Computed values

1. Al3BN2P2 (P3m1): SevenNet-l3i5 (machine-learned potential) incompressibility 129 GPa